First-principles data

r²SCAN+rVV10 predicts that SiH4 on fluorinated bixbyite Y2O3(111) (9.3 F/nm²) (undissociated, 0.52 molecules/nm²) (remark: one of several forms of this termination) has a distortion energy of the surface on adsorption of 0.24 eV, an E(adsorbate in adsorbed geometry) − E(relaxed free adsorbate) of 0.79 eV, a ΔE_int of the deformed adsorbate and slab of -1.42 eV, a nonlocal dispersion contribution to the adsorption energy of -0.20 eV, a change in zero-point vibrational energy on adsorption of 0.07 eV and a highest-frequency harmonic mode of the adsorbate of 2090 cm⁻¹. r²SCAN+rVV10 predicts that F adatom on clean RuO2(110) (surface concentration 0.85E14 cm-2) (remark: the slab's magnetism is unchecked; the slab's magnetism is probably much exaggerated) has a distortion energy of the surface on adsorption of 0.19 eV, a ΔE_int of the deformed adsorbate and slab of -4.23 eV, a nonlocal dispersion contribution to the adsorption energy of -0.10 eV, a change in zero-point vibrational energy on adsorption of 0.06 eV and a highest-frequency harmonic mode of the adsorbate of 616 cm⁻¹. r²SCAN+rVV10 predicts that HfI4 adsorbed on Ru(0001), with a quarter layer of O in hcp hollows (2×2) (coverage 0.99 per nm², intact) (remark: partly dissociated, with a bond stretched by over 18%; a bond of the surface opens) has a distortion energy of the surface on adsorption of 1.81 eV, an E(adsorbate in adsorbed geometry) − E(relaxed free adsorbate) of 3.06 eV, a ΔE_int of the deformed adsorbate and slab of -9.48 eV, a nonlocal dispersion contribution to the adsorption energy of -1.24 eV, a change in zero-point vibrational energy on adsorption of 0.02 eV and a highest-frequency harmonic mode of the adsorbate of 182 cm⁻¹. r²SCAN+rVV10 gives BH3 adsorbed on amorphous SiO2 with 4.1 OH per nm² (coverage 0.69 per nm², intact) (remark: one small patch, and a learned potential made the glass; the surface is metastable, as it has a lower form; at best metastable, as a reacted form is lower in r2SCAN+rVV10) a distortion energy of the surface on adsorption of 0.20 eV, an E(adsorbate in adsorbed geometry) − E(relaxed free adsorbate) of 0.54 eV, a ΔE_int of the deformed adsorbate and slab of -1.77 eV, a nonlocal dispersion contribution to the adsorption energy of -0.10 eV, a change in zero-point vibrational energy on adsorption of 0.15 eV and a highest-frequency harmonic mode of the adsorbate of 2579 cm⁻¹. r²SCAN+rVV10 gives atomic O adsorbed on fluorinated anatase TiO2(101), with 5.2 terminal F and 5.2 bridging F per nm² (surface concentration 0.86E14 cm-2) a distortion energy of the surface on adsorption of 1.46 eV, a ΔE_int of the deformed adsorbate and slab of -3.14 eV, a nonlocal dispersion contribution to the adsorption energy of -0.13 eV, a change in zero-point vibrational energy on adsorption of 0.09 eV and a highest-frequency harmonic mode of the adsorbate of 952 cm⁻¹. r²SCAN+rVV10 predicts that N2O adsorbed on bare C54-TiSi2(001) (coverage 0.64 per nm², intact) (remark: the thin slab distorts; the surface is metastable, as it has a lower form; at best metastable, as a reacted form is lower in r2SCAN+rVV10) has a distortion energy of the surface on adsorption of 0.76 eV, an E(adsorbate in adsorbed geometry) − E(relaxed free adsorbate) of 5.04 eV, a ΔE_int of the deformed adsorbate and slab of -8.69 eV, a nonlocal dispersion contribution to the adsorption energy of -0.24 eV, a change in zero-point vibrational energy on adsorption of 0.00 eV and a highest-frequency harmonic mode of the adsorbate of 1024 cm⁻¹. r²SCAN+rVV10 predicts that HfCl4 on clean β-Si3N4(0001) (undissociated, 0.67 molecules/nm²) (remark: partly dissociated, with a bond stretched by over 18%; the surface is metastable, as it has a lower form) has a distortion energy of the surface on adsorption of 3.24 eV, an E(adsorbate in adsorbed geometry) − E(relaxed free adsorbate) of 5.23 eV, a ΔE_int of the deformed adsorbate and slab of -14.28 eV, a nonlocal dispersion contribution to the adsorption energy of -0.67 eV, a change in zero-point vibrational energy on adsorption of 0.07 eV and a highest-frequency harmonic mode of the adsorbate of 541 cm⁻¹. r²SCAN+rVV10 predicts that SiMe2Cl2 adsorbed on fluorinated α-Al2O3(0001), with 15.3 bridging F per nm² (undissociated, 0.73 molecules/nm²) has a distortion energy of the surface on adsorption of 0.00 eV, an E(adsorbate in adsorbed geometry) − E(relaxed free adsorbate) of 0.00 eV, a ΔE_int of the deformed adsorbate and slab of -0.33 eV and a nonlocal dispersion contribution to the adsorption energy of -0.26 eV. r²SCAN+rVV10 gives a single S atom on hydroxylated monoclinic-phase ZrO2(-111) with a bridging OH density of 4.5 nm⁻² (surface concentration 0.75E14 cm-2) a distortion energy of the surface on adsorption of 0.69 eV, a ΔE_int of the deformed adsorbate and slab of -3.11 eV, a nonlocal dispersion contribution to the adsorption energy of -0.21 eV, a change in zero-point vibrational energy on adsorption of 0.05 eV and a highest-frequency harmonic mode of the adsorbate of 704 cm⁻¹. r²SCAN+rVV10 gives EtCOOH adsorbed on amorphous HfO2 with 6.7 OH per nm² (undissociated, 0.84 molecules/nm²) (remark: one small patch, and a learned potential made the glass) a distortion energy of the surface on adsorption of 0.30 eV, an E(adsorbate in adsorbed geometry) − E(relaxed free adsorbate) of 0.16 eV, a ΔE_int of the deformed adsorbate and slab of -1.96 eV and a nonlocal dispersion contribution to the adsorption energy of -0.47 eV. r²SCAN+rVV10 gives Hf(OEt)4 adsorbed on 4H-SiC(0001), with one OH on each top Si atom (undissociated, 0.56 molecules/nm²) (remark: an idealized termination; at best metastable, as a reacted form is lower in r2SCAN+rVV10) a distortion energy of the surface on adsorption of 1.21 eV, an E(adsorbate in adsorbed geometry) − E(relaxed free adsorbate) of 1.50 eV, a ΔE_int of the deformed adsorbate and slab of -4.09 eV and a nonlocal dispersion contribution to the adsorption energy of -0.82 eV. r²SCAN+rVV10 predicts that 1,3-dimethylimidazol-2-ylidene adsorbed on amorphous Si2N2O with 1.7 NH2, 3.4 OH and 3.4 NH per nm² (undissociated, 0.85 molecules/nm²) (remark: one small patch, and a learned potential made the glass; the surface is metastable, as it has a lower form) has a distortion energy of the surface on adsorption of 0.36 eV, an E(adsorbate in adsorbed geometry) − E(relaxed free adsorbate) of 0.02 eV, a ΔE_int of the deformed adsorbate and slab of -1.45 eV and a nonlocal dispersion contribution to the adsorption energy of -0.33 eV. r²SCAN+rVV10 predicts that adsorption of CH4 on Ta-terminated θ-TaN(0001) (bare) (undissociated, 1.12 molecules/nm²) (remark: the surface is metastable, as it has a lower form) has a distortion energy of the surface on adsorption of 0.00 eV, an E(adsorbate in adsorbed geometry) − E(relaxed free adsorbate) of 0.00 eV, a ΔE_int of the deformed adsorbate and slab of -0.13 eV, a nonlocal dispersion contribution to the adsorption energy of -0.11 eV, a change in zero-point vibrational energy on adsorption of 0.00 eV and a highest-frequency harmonic mode of the adsorbate of 3142 cm⁻¹. r²SCAN+rVV10 predicts that GaMe3 adsorbed on Si0.5Ge0.5(100)-(2×1), with one Cl on each dimer atom (undissociated, 0.82 molecules/nm²) (remark: one random arrangement of the alloy; at best metastable, as a reacted form is lower in r2SCAN+rVV10) has a distortion energy of the surface on adsorption of 0.01 eV, an E(adsorbate in adsorbed geometry) − E(relaxed free adsorbate) of 0.01 eV, a ΔE_int of the deformed adsorbate and slab of -0.41 eV and a nonlocal dispersion contribution to the adsorption energy of -0.24 eV. r²SCAN+rVV10 predicts that AlMe3 adsorbed on bare Cu(111) (coverage 1.14 per nm², intact) has a distortion energy of the surface on adsorption of 0.13 eV, an E(adsorbate in adsorbed geometry) − E(relaxed free adsorbate) of 1.05 eV, a ΔE_int of the deformed adsorbate and slab of -2.27 eV and a nonlocal dispersion contribution to the adsorption energy of -0.48 eV. r²SCAN+rVV10 predicts that AlEt3 adsorbed on bare Ge(100), with buckled dimers (p(2×2)) (undissociated, 0.78 molecules/nm²) (remark: at best metastable, as a reacted form is lower in r2SCAN+rVV10) has a distortion energy of the surface on adsorption of 0.11 eV, an E(adsorbate in adsorbed geometry) − E(relaxed free adsorbate) of 0.39 eV, a ΔE_int of the deformed adsorbate and slab of -1.83 eV and a nonlocal dispersion contribution to the adsorption energy of -0.49 eV. r²SCAN+rVV10 predicts that W(CO)6 on the 2×1 Si(100) surface, each dimer half OH- and half H-terminated, with the OH ends all on one side of the row (undissociated, 0.85 molecules/nm²) has a distortion energy of the surface on adsorption of 0.07 eV, an E(adsorbate in adsorbed geometry) − E(relaxed free adsorbate) of 0.02 eV, a ΔE_int of the deformed adsorbate and slab of -0.57 eV and a nonlocal dispersion contribution to the adsorption energy of -0.41 eV. r²SCAN+rVV10 gives atomic N adsorbed on bare wurtzite ZnO(10-10) (surface concentration 0.75E14 cm-2) (remark: a bond of the surface opens) a distortion energy of the surface on adsorption of 4.04 eV, a ΔE_int of the deformed adsorbate and slab of -5.90 eV, a nonlocal dispersion contribution to the adsorption energy of -0.09 eV, a change in zero-point vibrational energy on adsorption of 0.10 eV and a highest-frequency harmonic mode of the adsorbate of 1125 cm⁻¹. r²SCAN+rVV10 predicts that SiMe3(OH) adsorbed on bare Rh(111) (undissociated, 1.01 molecules/nm²) has a distortion energy of the surface on adsorption of 0.03 eV, an E(adsorbate in adsorbed geometry) − E(relaxed free adsorbate) of 0.07 eV, a ΔE_int of the deformed adsorbate and slab of -1.14 eV and a nonlocal dispersion contribution to the adsorption energy of -0.48 eV. r²SCAN+rVV10 predicts that MgCp2 adsorbed on bare rutile SnO2(110) (undissociated, 0.78 molecules/nm²) (remark: partly dissociated, with a bond stretched by over 18%) has a distortion energy of the surface on adsorption of 2.19 eV, an E(adsorbate in adsorbed geometry) − E(relaxed free adsorbate) of 3.93 eV, a ΔE_int of the deformed adsorbate and slab of -9.51 eV and a nonlocal dispersion contribution to the adsorption energy of -0.87 eV. r²SCAN+rVV10 gives C2H6 adsorbed on fluorinated β-Ga2O3(010), with 2.9 terminal F and 8.7 bridging F per nm² (coverage 0.73 per nm², intact) (remark: the surface is metastable, as it has a lower form) a distortion energy of the surface on adsorption of 0.06 eV, an E(adsorbate in adsorbed geometry) − E(relaxed free adsorbate) of 0.02 eV, a ΔE_int of the deformed adsorbate and slab of -0.50 eV and a nonlocal dispersion contribution to the adsorption energy of -0.23 eV. r²SCAN+rVV10 gives SiMe3Cl adsorbed on a free monolayer of MoS2 (undissociated, 0.72 molecules/nm²) a distortion energy of the surface on adsorption of 0.00 eV, an E(adsorbate in adsorbed geometry) − E(relaxed free adsorbate) of 0.00 eV, a ΔE_int of the deformed adsorbate and slab of -0.37 eV and a nonlocal dispersion contribution to the adsorption energy of -0.29 eV. r²SCAN+rVV10 gives (3-aminopropyl)triethoxysilane adsorbed on W(110), with half a layer of O in threefold hollows (2×1) (undissociated, 0.59 molecules/nm²) a distortion energy of the surface on adsorption of 0.30 eV, an E(adsorbate in adsorbed geometry) − E(relaxed free adsorbate) of 0.20 eV, a ΔE_int of the deformed adsorbate and slab of -2.74 eV and a nonlocal dispersion contribution to the adsorption energy of -0.87 eV. r²SCAN+rVV10 predicts that Ni(CO)4 adsorbed on bare NiSi(010), in the setting Pnma, whose b is the shortest axis (coverage 0.89 per nm², intact) (remark: partly dissociated, with a bond stretched by over 18%; the thin slab distorts; the surface is metastable, as it has a lower form; at best metastable, as a reacted form is lower in r2SCAN+rVV10) has a distortion energy of the surface on adsorption of 0.69 eV, an E(adsorbate in adsorbed geometry) − E(relaxed free adsorbate) of 1.96 eV, a ΔE_int of the deformed adsorbate and slab of -4.42 eV and a nonlocal dispersion contribution to the adsorption energy of -0.55 eV.